- Sc2Ag2SnS6 (space group C2/m), (010) surface plane, 11.2 Å thick layer: r²SCAN CBM depth below vacuum 4.32 eV
- Pb4SnZnTe6 (space group P1), point defect Sn_Pb (q = 0) (site 4 of 4), supercell of 36 atoms: optPBE-vdW calculated largest spacing between adjacent energy levels near the Fermi level 0.233 eV, calculated E_LUMO − E_HOMO 0.233 eV
- MnFeSi2 (space group P4/mmm): GGA-PBEsol near-Fermi-level density of states (DOS, window half-width ≈ 0.4 eV) 0.725 states/eV per atom
- BaRuIrGe2 (space group I-4m2), (100) surface plane, 17.1 Å thick layer: vdW-DF2 (remark: doubtful: it includes the strain energy of another functional's geometry) specific surface energy 1.12 J/m^2